First-principles data

According to HSE06-D3(BJ)//r²SCAN+rVV10 with a CCSD(T) cluster correction, the ligand transfer F* + CCl4 → Cl* + CFCl3, which hands Cl to a top Si atom (originally bonded to 3 O and 1 F) on amorphous SiO2 with 4.1 F/nm² (simulation cell with a 1.45 nm² cross-section parallel to the surface) (remark: r2SCAN+rVV10 missed its lab check on barriers; a higher saddle may lie on the way; one patch of a glass that a learned potential made; the saddle covers only part of the step; the saddle may be that of another motion; the surface is metastable, as it has a lower form) has an energy barrier from the adsorbed state of 2.66 eV, a transition-state energy relative to the separated reactants of 2.12 eV, a reverse activation energy from the adsorbed products of 1.84 eV and an overall barrier including desorption (largest rise from any state to a later one) of 2.66 eV.